Simulation summary

formula & symmetry & experiment & functional & E$_{f}$ [eV atom⁻¹] \\
\hline
monoclinic ZnMg$_{4}$O$_{5}$ & C2/m, No. 12 & - & HSE06 & -2.52 \\
monoclinic InCdAgSe$_{3}$ & Cm, No. 8 & - & HSE06 & -0.61 \\
BaSr2AlO4F & I4/mcm & - & r²SCAN & -3.36 \\
rhombohedral BiGeTe$_{3}$ & R$\bar{3}$, No. 148 & - & r2SCAN+D4 & -0.20 \\
BaNi2Cu3 & P6/mmm & - & r²SCAN & 0.08 \\
monoclinic Al$_{3}$YN$_{4}$ & Cm, No. 8 & - & r²SCAN & -1.44 \\
hexagonal GaCo$_{3}$Ge$_{2}$ & P6/mmm, No. 191 & - & r²SCAN & -0.12 \\
rhombohedral In$_{4}$CdAs$_{4}$Se & R3m, No. 160 & - & r2SCAN+rVV10 & -0.42 \\
cubic Be$_{3}$Ca$_{2}$Rb$_{2}$F$_{12}$ & P2$_{1}$3, No. 198 & - & r²SCAN & -3.67 \\
monoclinic Pd$_{3}$Ca$_{2}$O$_{8}$ & C2/m, No. 12 & - & r²SCAN & -1.44 \\
Pt3CuZn4 & I4/mmm & - & r²SCAN & -0.51 \\
K3DyNb2O8 & P-3m1 & - & r²SCAN & -2.85 \\
monoclinic Ga$_{7}$Au$_{4}$Sc$_{3}$ & C2/m, No. 12 & - & r²SCAN & -0.54 \\
orthorhombic Th$_{5}$Ge$_{4}$As & Immm, No. 71 & - & r²SCAN & -1.07 \\
monoclinic TaInCa$_{2}$O$_{6}$ & P2$_{1}$/c, No. 14 & - & r²SCAN & -2.98 \\
monoclinic calcium ferrate(VI) & P2/c, No. 13 & - & r²SCAN & -1.72 \\
Li2MgCdP2 & P-4m2 & - & HSE06 & -0.70 \\
tetragonal Y$_{3}$BC$_{3}$ & P4/mmm, No. 123 & - & r²SCAN & -0.57 \\
tetragonal Rh$_{2}$SrB$_{2}$ & I4/mmm, No. 139 & - & r²SCAN & -0.61 \\
monoclinic Ga$_{2}$Ca$_{3}$N$_{4}$ & C2/c, No. 15 & - & HSE06 & -0.76 \\
Ti4Cu2O & Fd-3m & - & r²SCAN & -0.97 \\
monoclinic Al$_{9}$Mn$_{3}$Sr & C2/m, No. 12 & - & r²SCAN & -0.24 \\
hexagonal Cu$_{4}$SrSi & P$\bar{6}$m2, No. 187 & - & r²SCAN & -0.13 \\
MgAg2Cd & Fm-3m & - & r²SCAN & -0.15 \\
Sc9Sn3N2 & P-3m1 & - & r²SCAN & -1.05 \\
PbLu2S4 & Pnma & - & r2SCAN+rVV10 & -1.88 \\
tetragonal SnNi$_{2}$Sc$_{2}$ & P4/mbm, No. 127 & - & PBEsol & -0.64 \\
monoclinic ErRb$_{3}$O$_{3}$ & C2/m, No. 12 & - & r2SCAN+rVV10 & -2.17 \\
α-KNO3 & Pnma & formation enthalpy -117.76 kcal/mol (niter, 298 K) & HSE06 & -0.98 \\
Sc$_{2}$ZnO$_{4}$ spinel & - & - & HSE06 & -3.08 \\
cubic GaIn$_{3}$P$_{4}$ & P$\bar{4}$3m, No. 215 & - & r²SCAN & -0.40 \\
CuV2O6 & P-1 & - & r²SCAN & -2.12 \\